Simulation summary

A surface Ru atom (bonded to 6 Al and 4 Ru, and to N of the adsorbate; 0.2 Å above the adsorbate-free surface's top heavy atom) beside intact adsorbed HNMe2 on clean (110) surface of RuAl (coverage 1.00 per nm²) was studied in r²SCAN+rVV10, where its shortest Ru–Al bond length equals 2.58 Å, its maximum Ru–Al bond length equals 2.67 Å, its Ru-Ru bond length (min) equals 3.00 Å, its largest bond length d(Ru–Ru) equals 3.08 Å and its interatomic distance of the Ru-N bond (substrate to adsorbate) equals 2.25 Å.